Relaxed structures from a DFT study of N on O's site next to Sr on La's site in LaAlO3 (R-3c)

They can include metastable forms, forms that only their symmetry keeps from distorting, and reference structures, such as a clean host or a free molecule. Many lattices were held, and may come from another functional. Learned potentials proposed many of the starting structures, and made any amorphous part.

A supercell with the defect (16 Al, 15 La, 1 N, 47 O and 1 Sr atoms, charge +2), relaxed in r2SCAN:
80
Lattice="0 -6.1994 8.7408 -5.3688 3.0997 8.7408 -5.3688 -3.0997 -8.7408" pbc="T T T"
La -5.338 -3.052 -5.368
O -5.301 -4.651 -3.312
O -6.811 -2.434 -3.273
O -4.132 -2.257 -3.316
Al -5.42 -3.136 -2.208
La -2.911 -1.686 -1.206
La -5.336 -6.107 -1.066
O -6.707 -3.968 -1.128
O -4.032 -3.871 -1.116
La -7.947 -1.593 -1.126
O -5.48 -1.592 -1.091
N -1.341 -0.169 -0.196
O -6.712 -5.499 1.046
O -2.493 -2.962 0.999
O -5.083 -7.68 1.106
O -7.923 -3.101 1.095
La -5.42 -3.129 1.119
O -4.102 -0.896 1.131
O -6.808 -0.655 1.058
O -4.035 -5.226 1.158
O -9.537 -0.963 1.204
Al -5.356 -6.184 2.194
Al -8.042 -1.56 2.204
Al -2.826 -1.636 2.265
O -1.233 -2.145 3.137
La -5.379 0.02 3.242
O -2.78 -0.043 3.242
O -6.615 -7.112 3.273
O -3.939 -6.84 3.309
La -8.043 -4.677 3.272
O -5.547 -4.667 3.294
La -2.689 -4.701 3.306
O -9.276 -2.469 3.336
O -3.957 -2.538 3.294
O -6.608 -2.193 3.258
O -8.16 0.008 3.278
Al -10.727 -3.104 4.37
Al -5.384 -3.127 4.364
Al -8.038 1.548 4.371
O -7.915 -6.184 5.422
La -5.398 -6.183 5.441
O -4.136 -4.033 5.448
O -1.435 -3.767 5.448
La -8.065 -1.6 5.429
O -5.189 -1.593 5.431
O -2.534 -6.219 5.483
O -9.491 -3.978 5.535
O -6.806 -3.73 5.459
La -2.67 -1.58 5.47
O -6.77 0.642 5.468
O -4.143 0.927 5.528
Al -2.771 -4.645 6.531
Al -5.394 -0.132 6.457
Al -8.029 -4.651 6.554
O -9.217 -5.607 7.632
O -3.97 -5.548 7.635
O -6.599 -5.325 7.602
O -1.276 -5.228 7.639
La -5.365 -3.14 7.647
O -2.87 -3.04 7.576
O -6.66 -0.884 7.604
O -8.164 -3.13 7.713
O -4.046 -0.539 7.69
O -5.872 1.865 7.873
Al -5.346 -6.191 8.739
Al -2.692 -1.557 8.744
Al -8.035 -1.532 8.743
Al -10.314 -6.033 8.889
O -5.316 -4.632 9.833
O -4.07 -2.218 9.842
La -7.89 -4.56 9.879
Sr -2.754 -4.576 9.857
O -6.739 -2.358 9.859
La -5.351 -0.09 9.858
Al -5.331 -3.093 10.934
O -6.637 -3.965 12.025
O -3.983 -3.782 12.046
O -5.474 -1.549 12.04
Al -2.682 -4.648 13.082
La -5.351 -3.083 14.145

A supercell with the defect (16 Al, 15 La, 1 N, 47 O and 1 Sr atoms, charge +2), relaxed in HSE06:
80
Lattice="0 -6.1994 8.7408 -5.3688 3.0997 8.7408 -5.3688 -3.0997 -8.7408" pbc="T T T"
La -5.333 -3.053 -5.359
O -5.277 -4.646 -3.318
O -6.825 -2.451 -3.267
O -4.145 -2.231 -3.311
Al -5.418 -3.135 -2.205
La -2.914 -1.676 -1.2
La -5.329 -6.1 -1.061
O -6.696 -3.989 -1.13
O -4.019 -3.861 -1.123
La -7.943 -1.601 -1.128
O -5.494 -1.597 -1.083
N -1.328 -0.137 -0.233
O -6.72 -5.516 1.045
O -2.472 -2.948 0.988
O -5.052 -7.675 1.099
O -7.899 -3.098 1.092
La -5.422 -3.131 1.125
O -4.12 -0.912 1.14
O -6.831 -0.628 1.054
O -4.047 -5.197 1.163
O -9.566 -0.988 1.214
Al -5.356 -6.185 2.194
Al -8.043 -1.56 2.204
Al -2.827 -1.644 2.269
O -1.217 -2.123 3.128
La -5.378 0.023 3.241
O -6.599 -7.141 3.272
O -3.927 -6.823 3.307
La -8.046 -4.681 3.272
O -5.579 -4.671 3.298
La -2.687 -4.709 3.312
O -3.94 -2.574 3.292
O -9.255 -2.498 3.344
O -6.587 -2.166 3.252
O -2.81 -0.05 3.252
O -8.189 0.004 3.282
Al -10.726 -3.106 4.372
Al -5.385 -3.128 4.364
Al -8.039 1.546 4.373
O -7.893 -6.18 5.415
La -5.4 -6.185 5.439
O -1.456 -3.738 5.437
La -8.067 -1.597 5.429
O -5.157 -1.594 5.429
O -2.51 -6.217 5.477
O -4.156 -4.059 5.45
O -9.513 -3.998 5.55
O -6.825 -3.701 5.458
La -2.664 -1.582 5.471
O -6.787 0.614 5.47
O -4.16 0.95 5.527
Al -2.774 -4.644 6.528
Al -5.389 -0.137 6.453
Al -8.03 -4.652 6.556
O -9.195 -5.639 7.642
O -3.961 -5.571 7.632
O -6.582 -5.306 7.591
O -1.265 -5.211 7.62
La -5.368 -3.14 7.642
O -2.9 -3.036 7.571
O -6.642 -0.904 7.606
O -8.185 -3.135 7.725
O -4.037 -0.514 7.692
O -5.904 1.899 7.853
Al -5.35 -6.19 8.738
Al -2.692 -1.558 8.744
Al -8.035 -1.529 8.744
Al -10.304 -6.037 8.897
O -5.307 -4.628 9.827
O -4.08 -2.2 9.843
La -7.882 -4.555 9.879
Sr -2.756 -4.579 9.852
O -6.751 -2.365 9.867
La -5.357 -0.095 9.859
Al -5.329 -3.093 10.934
O -6.624 -3.989 12.025
O -3.971 -3.765 12.042
O -5.493 -1.551 12.044
Al -2.683 -4.65 13.082
La -5.35 -3.083 14.143

A supercell with the defect (16 Al, 15 La, 1 N, 47 O and 1 Sr atoms, charge +2), relaxed in PBEsol:
80
Lattice="0 -6.1994 8.7408 -5.3688 3.0997 8.7408 -5.3688 -3.0997 -8.7408" pbc="T T T"
La -5.333 -3.053 -5.363
O -5.272 -4.638 -3.329
O -6.829 -2.446 -3.262
O -4.151 -2.219 -3.312
Al -5.419 -3.135 -2.206
La -2.918 -1.68 -1.206
La -5.329 -6.101 -1.059
O -6.696 -3.999 -1.136
O -4.019 -3.868 -1.13
La -7.94 -1.602 -1.126
O -5.495 -1.604 -1.072
N -1.349 -0.146 -0.217
O -6.724 -5.518 1.046
O -2.466 -2.943 0.976
O -5.04 -7.664 1.084
O -7.89 -3.093 1.086
La -5.42 -3.128 1.125
O -4.128 -0.909 1.148
O -6.837 -0.616 1.052
O -4.052 -5.183 1.17
O -9.573 -0.996 1.225
Al -5.356 -6.184 2.193
Al -8.043 -1.56 2.204
Al -2.821 -1.641 2.264
O -1.211 -2.125 3.129
O -6.578 -2.16 3.246
La -5.378 0.023 3.244
O -6.595 -7.155 3.264
O -3.925 -6.821 3.302
La -8.048 -4.681 3.271
O -5.591 -4.676 3.306
La -2.687 -4.709 3.312
O -3.934 -2.588 3.288
O -9.247 -2.511 3.343
O -2.815 -0.053 3.261
O -8.195 -0.001 3.289
Al -10.728 -3.104 4.371
Al -5.385 -3.125 4.363
Al -8.039 1.548 4.372
O -7.884 -6.167 5.397
La -5.401 -6.185 5.437
O -1.455 -3.732 5.448
La -8.069 -1.592 5.427
O -5.144 -1.583 5.42
O -2.5 -6.211 5.472
O -4.164 -4.06 5.453
O -6.83 -3.681 5.462
La -2.665 -1.58 5.469
O -6.792 0.616 5.472
O -4.16 0.965 5.533
O -9.519 -3.995 5.558
Al -2.774 -4.644 6.528
Al -5.39 -0.125 6.459
Al -8.03 -4.65 6.553
O -9.191 -5.661 7.623
O -3.955 -5.584 7.63
O -6.576 -5.308 7.579
O -1.263 -5.208 7.628
La -5.371 -3.138 7.64
O -2.911 -3.04 7.574
O -6.64 -0.918 7.603
O -8.193 -3.146 7.739
O -4.033 -0.511 7.696
O -5.908 1.869 7.862
Al -5.351 -6.19 8.737
Al -2.694 -1.556 8.742
Al -8.036 -1.528 8.745
Al -10.308 -6.044 8.891
O -5.303 -4.621 9.816
O -4.081 -2.193 9.848
La -7.883 -4.555 9.878
Sr -2.761 -4.575 9.853
O -6.755 -2.362 9.874
La -5.357 -0.094 9.859
Al -5.333 -3.092 10.934
O -6.622 -3.998 12.021
O -3.97 -3.766 12.039
O -5.5 -1.556 12.052
Al -2.683 -4.649 13.083
La -5.349 -3.08 14.144

A supercell with the defect (16 Al, 15 La, 1 N, 47 O and 1 Sr atoms, charge +2), relaxed in RPBE:
80
Lattice="0 -6.1994 8.7408 -5.3688 3.0997 8.7408 -5.3688 -3.0997 -8.7408" pbc="T T T"
La -5.341 -3.052 -5.377
O -5.281 -4.639 -3.33
O -6.828 -2.441 -3.266
O -4.149 -2.227 -3.317
Al -5.423 -3.135 -2.211
La -2.92 -1.684 -1.211
La -5.336 -6.106 -1.062
O -6.7 -3.994 -1.137
O -4.024 -3.871 -1.129
La -7.948 -1.598 -1.124
O -5.493 -1.602 -1.077
N -1.352 -0.188 -0.175
O -6.722 -5.516 1.045
O -2.471 -2.945 0.975
O -5.058 -7.671 1.092
O -7.897 -3.093 1.086
La -5.418 -3.124 1.12
O -4.117 -0.9 1.14
O -6.83 -0.624 1.053
O -4.049 -5.19 1.169
O -9.561 -0.983 1.218
Al -5.357 -6.18 2.193
Al -8.041 -1.558 2.203
Al -2.818 -1.635 2.256
O -1.213 -2.129 3.123
O -6.584 -2.164 3.248
La -5.375 0.024 3.244
O -2.797 -0.046 3.248
O -6.602 -7.142 3.261
O -3.929 -6.821 3.303
La -8.048 -4.679 3.27
O -5.583 -4.671 3.304
La -2.685 -4.703 3.309
O -3.936 -2.572 3.286
O -9.254 -2.501 3.337
O -8.187 0.003 3.285
Al -10.726 -3.103 4.37
Al -5.385 -3.122 4.363
Al -8.041 1.55 4.37
O -7.89 -6.166 5.4
La -5.4 -6.184 5.438
La -8.07 -1.59 5.427
O -5.151 -1.578 5.419
O -2.505 -6.211 5.477
O -4.154 -4.05 5.452
O -6.823 -3.686 5.465
O -1.445 -3.742 5.457
La -2.668 -1.578 5.468
O -6.787 0.628 5.473
O -4.154 0.961 5.535
O -9.511 -3.988 5.551
Al -2.773 -4.646 6.533
Al -5.393 -0.121 6.462
Al -8.03 -4.648 6.552
O -9.205 -5.652 7.616
O -3.958 -5.577 7.632
O -6.585 -5.313 7.585
La -5.369 -3.136 7.644
O -2.896 -3.047 7.58
O -6.649 -0.918 7.597
O -1.266 -5.234 7.658
O -8.192 -3.147 7.737
O -4.037 -0.52 7.695
O -5.887 1.832 7.879
Al -5.35 -6.189 8.737
Al -2.693 -1.557 8.743
Al -8.037 -1.53 8.743
Al -10.314 -6.04 8.886
O -5.304 -4.622 9.818
O -4.078 -2.199 9.847
La -7.889 -4.56 9.879
Sr -2.755 -4.579 9.859
O -6.752 -2.359 9.87
La -5.356 -0.087 9.856
Al -5.334 -3.092 10.933
O -6.626 -3.99 12.022
O -3.975 -3.772 12.04
O -5.496 -1.554 12.052
Al -2.682 -4.646 13.082
La -5.35 -3.081 14.147
